Computed values

crystal	space group	system	functional	remark	surface formation energy [J m-2]	measured
zinc-blende BP	F-43m	(110) surface, 4.8 Å film	PBE+D3(BJ)	doubtful: it includes the strain energy of another functional's geometry	2.42	-
HfTi5N6	C2/m, monoclinic	(100) slab, 9.0 Å film	MACE-MPA-0 (machine-learned potential)	-	2.51	-
TiMo	Cmmm, orthorhombic	(100) slab, 7.9 Å film	EAM (force field)	-	2.02	-
delafossite PtCoO2	-	(11-20) slab, 8.4 Å film	r2SCAN	doubtful: it includes the strain energy of another functional's geometry	2.03	-
IrCoGeSi	P2_1, monoclinic	(001) slab, 9.6 Å film	optB88-vdW	doubtful: it includes the strain energy of another functional's geometry	1.54	-
TaWN2	P3m1, trigonal	(11-20) slab, 9.2 Å film	LDA	doubtful: it includes the strain energy of another functional's geometry	1.62	-
BeZnSe2	I-42d, tetragonal	(110) slab, 5.8 Å film	PBEsol+D3(BJ)	doubtful: it includes the strain energy of another functional's geometry	0.90	-
PtCu2	P-3m1, trigonal	(11-20) slab, 6.7 Å film	EAM (force field)	-	2.31	-
C54-titanium disilicide	-	(001) slab, 6.4 Å film	PW91	doubtful: it includes the strain energy of another functional's geometry	1.82	-
L11 NiCu	-	(10-10) slab, 4.4 Å film	PBE	-	1.89	-
CaNi2P2	I4/mmm, tetragonal	(100) slab, 3.9 Å film	PET-OMAD-S (machine-learned potential)	-	1.23	-
fluorite-type CoSi2	Fm-3m	(110) surface, 11.4 Å film	PBE	-	1.68	-
gallium antimonide (GaSb)	I-4m2, tetragonal	(100) slab, 13.9 Å film	PET-MAD-S 1.6 (machine-learned potential)	-	0.44	-
ordered Cs0.5Rb0.5H	R-3m, rhombohedral	(11-20) slab, 8.8 Å film	PET-OMAD-S+D3(BJ) (machine-learned potential)	-	0.37	-
CoCu2	C2/m, monoclinic	(100) slab, 12.2 Å film	MEAM (force field)	-	1.49	-
TaAl	P4/mmm	(110) surface, 7.9 Å film	PBEsol	-	2.26	-
WSiC2	P6_3mc, hexagonal	(11-20) slab, 6.2 Å film	SevenNet-l3i5 (machine-learned potential)	-	2.51	-
VSiC2	P3m1, trigonal	(11-20) slab, 4.7 Å film	LDA	doubtful: it includes the strain energy of another functional's geometry	2.61	-
In3As2Sb	I-4m2, tetragonal	(100) slab, 4.4 Å film	PBEsol	-	0.43	-
trigonal tellurium	P3_121, trigonal	(10-11) slab, 11.6 Å film	TPSS	doubtful: it includes the strain energy of another functional's geometry	0.46	-
ScNb2VB4	Amm2, orthorhombic	(010) slab, 5.0 Å film	r2SCAN	-	3.33	-
B19 TiAu	-	(110) slab, 7.3 Å film	SevenNet-l3i5 (machine-learned potential)	-	1.12	-
strontium nitride iodide (Sr2NI)	R-3m, rhombohedral	(11-20) slab, 7.9 Å film	PBEsol	-	0.51	-
rock salt lanthanum antimonide	Fm-3m, cubic	(001) slab, 16.4 Å film	rev-vdW-DF2	doubtful: it includes the strain energy of another functional's geometry	0.66	-
delta-tungsten mononitride	-	(11-20) slab, 9.9 Å film	PBEsol	-	2.05	-
Pd5Ni	P-3m1, trigonal	(10-10) slab, 7.2 Å film	PBE	-	1.55	-
BaScO2I	Cmcm, orthorhombic	(100) slab, 12.1 Å film	r2SCAN+D3(BJ)-ATM	doubtful: it includes the strain energy of another functional's geometry	1.16	-
FeCo3	Pmmm	(110) surface, 8.0 Å film	MACE-MPA-0 (machine-learned potential)	-	2.14	-
CoCu3	Pmmm, orthorhombic	(110) slab, 8.1 Å film	EAM (force field)	-	1.60	-
body-centered cubic molybdenum	-	(110) slab, 6.6 Å film	r2SCAN	doubtful: it includes the strain energy of another functional's geometry	3.11	Mo (bcc, Im-3m): mean surface energy = 2.2 J/m²
Ni3Sn-type Mg0.75Cd0.25	-	(10-11) slab, 3.7 Å film	CHGNet 0.3.0 (machine-learned potential)	-	0.46	-
ScInAlN3	P3m1	(11-20) surface, 4.7 Å film	revPBE	doubtful: it includes the strain energy of another functional's geometry	2.13	-